Calculated properties

HSE gives tetragonal Ta2NbGa2 in P4/mbm, tetragonal a cell volume per atom of 16.5 Å3/atom.